Computed values

With r2SCAN, we obtain for the (11-20) surface of HfZr3 (P-6m2) (4.8 Å film) (remark: doubtful: it includes the strain energy of another functional's geometry) a surface energy of 1.77 J/m².